First-principles data

InAl₅N₆ (Cm, #8) by PBEsol => lattice constant a 11.67 Å, lattice constant b 3.171 Å, lattice constant c 7.528 Å, density 4.114 g/cm³, mean distance to the nearest neighbour 1.906 Å, β of the conventional cell 104.6 °
GaN, Si(Ga) defect, 5.56% Si doping by PBEsol => lattice constant a 3.179 Å, lattice constant c 5.193 Å, mean distance from the doped site to its 4 nearest neighbours 1.788 Å, change in volume per atom 0.008 %
TiSiO₄ (F4̄3m, #216) by PBEsol => lattice constant a 7.908 Å, density 1.880 g/cm³, mean distance to the nearest neighbour 1.655 Å, mean distance from Ti to its 4 nearest neighbours 1.797 Å
Ge-IV, C(Ge) defect, 1 of 32 replaced by LDA => lattice constant a 6.801 Å, mean distance from the doped site to its 4 nearest neighbours 2.042 Å, change in volume per atom -3.638 %
Li₂TaO₂ (P3̄m1, #164) by PBEsol => lattice constant a 2.925 Å, lattice constant c 6.049 Å, density 8.403 g/cm³, mean distance to the nearest neighbour 1.905 Å, mean distance from Ta to its 6 nearest neighbours 2.304 Å
InGaSe₂ (Pmn2₁, #31), Pb(In) defect, 12.5% Pb doping by PBEsol => lattice constant a 3.985 Å, lattice constant b 4.361 Å, lattice constant c 10.78 Å, mean distance from the doped site to its 4 nearest neighbours 2.839 Å, change in volume per atom -0.942 %
C15 Laves phase CeIr₂, Fe(Ir) defect, 1 of 16 replaced by PBE => lattice constant a 7.605 Å, mean distance from the doped site to its 6 nearest neighbours 2.601 Å, change in volume per atom -0.740 %
AuAg (R3̄m, #166) by PBE => lattice constant a 2.914 Å, lattice constant c 29.12 Å, density 14.18 g/cm³, mean distance to the nearest neighbour 2.914 Å, shortest distance between two atoms 2.914 Å
HgCr₂S₄ (I4₁/amd, #141) by PBEsol => lattice constant a 7.189 Å, lattice constant c 10.16 Å
Mo4Te3S5 (Cm), Sc substituting for Mo (next to 4 S and 2 Te), 25% Sc by r²SCAN+D3(BJ) => lattice constant a 26.75 Å, lattice constant b 3.299 Å, lattice constant c 5.897 Å, mean distance from the doped site to its 6 nearest neighbours 2.653 Å, change in volume per atom 3.475 %
Ti3CN2 (P21/m) by LDA => lattice constant a 5.156 Å, lattice constant b 2.973 Å, lattice constant c 7.281 Å
SrAu₂ (P6/mmm, #191) by PBE => lattice constant a 4.800 Å, lattice constant c 3.938 Å, density 10.18 g/cm³, mean distance to the nearest neighbour 2.980 Å, shortest distance between two atoms 2.771 Å